Simulation summary

| Crystal | Case | Functional | Isotropic ¹¹B hyperfine coupling constant [MHz] | A<sub>dip</sub>(¹¹B) (A∥ = A<sub>iso</sub> + 2A_dip) [MHz] | ¹¹B quadrupolar coupling constant C<sub>Q</sub> [MHz] | net spin within the atom's Voronoi cell [electrons] |
|---|---|---|---|---|---|---|
| h-BN | C<sub>B</sub>–V<sub>N</sub> pair, at the measured lattice, charge +1, spin 1/2, about C2v symmetry, nucleus: B with 3 N at 1.44 to 1.45 Å, 5.16 Å from the atom with the most spin, mean of 2 alike | PBEsol on HSE06 geometries | 7.64 | 1.04 | 3.46 | 0.007 |